Calculations on a beryllium–magnesium defect pair (Be_Ga–Mg_Ga) in ZB gallium arsenide with HSE06 (remark: shallow levels aren't counted) yield an only stable charge state of -2 e.